Computed values

r2SCAN meta-GGA run on Ga3PAsSb (Imm2) (remark: doubtful) finished: relative permittivity εr (electronic contribution, averaged over directions) = 12.25, mean κ_lat (T = 300 K) = 23.69 W/m·K, isotropic average of the lattice thermal conductivity tensor at room temperature in the absence of isotopic disorder = 24.25 W/m·K, directionally averaged long-wavelength refractive index = 3.500
DFT (PBEsol) run on Hf2Co (No. 140) finished: C33 = 217.8 GPa, C44 = 34.77 GPa, Poisson's ratio (Voigt–Reuss–Hill average) = 0.393
r2SCAN meta-GGA run on Pd5Sn (No. 12) finished: lowest optical-branch frequency at the BZ center (negative for an imaginary mode) = 97.29 cm-1
PET-OMat-S (machine-learned potential) run on YCu2Al3 (No. 191) finished: bulk modulus B0 = 94 GPa
DFT (PBEsol) run on Nb2Mo2CN3 (P3m1) finished: lowest optical-branch frequency at the BZ center (negative for an imaginary mode) = 139.6 cm-1, ρph(300 K) in the ab plane = 12.05 μΩ·cm, phonon-limited electrical resistivity ρc at room temperature = 60.86 μΩ·cm, λep = 0.346, electron mean free path (EMFP) at room temperature = 9.027 nm
DFT (PBEsol) run on Ti4NiAg (P4/mmm) finished: C33 = 166.7 GPa, C44 = 83.99 GPa, Poisson's ratio (Voigt–Reuss–Hill average) = 0.316, isotropic aggregate VP = 5.785 km s⁻¹, transverse acoustic velocity vT in polycrystalline form = 2.999 km s⁻¹, θD from elastic constants = 401.8 K
r2SCAN meta-GGA run on Y6AlGaSe4 (No. 12), +1.5% biaxial strain in the (001) plane, other dimensions held finished: lowest optical-branch frequency at the BZ center (negative for an imaginary mode) = 84.28 cm-1
PET-OMat-S (machine-learned potential) run on ZrTi2N3 (No. 129) (remark: without LO-TO splitting) finished: maximum zone-center phonon frequency (no LO-TO splitting) = 572 cm-1
r2SCAN meta-GGA run on Cd6SeS5 (P-62m) finished: atomic volume = 21 Å³ per atom
PET-MAD-S 1.6 (machine-learned potential) run on Ca2GeTe2F2 (No. 115) finished: E_form = -2.2 eV atom⁻¹
MACE-MPA-0 (machine-learned potential) run on Cd2GeSe4 (I-42m), +2.4% biaxial strain in the (001) plane, other dimensions held finished: energy relative to the unstrained structure = 5.081 meV per atom, average in-plane stress (tensile positive) = 1.074 GPa
r2SCAN meta-GGA run on ZrVRu2 (No. 123) finished: density of states within about 0.4 eV of the Fermi energy = 0.899 states/eV per atom, spin polarisation of the electronic states near the Fermi level = 66.46 %, maximum zone-centre phonon frequency ω_max of the modelled cell = 276.5 cm-1, highest spin magnetic moment among all atomic sites = 1.336 μ_B, mixing energy relative to VRu and ZrRu in the Pm-3m structure = 96.04 meV per atom